Computed values

Calculations on Ag3Au2Ga3 [Cmcm] with r²SCAN yield a CIELAB lightness L* of 89, a CIELAB a* (+ red, − green) of 0.00, a b* of 4 and a chroma in the CIE L*a*b* colour space of 4.
With r²SCAN, we obtain for Nb2Rh5Pt5 [C2/m] a CIELAB lightness L* of 85, a CIELAB a* (+ red, − green) of 0.00, a b* of -1 and a chroma in the CIE L*a*b* colour space of 1.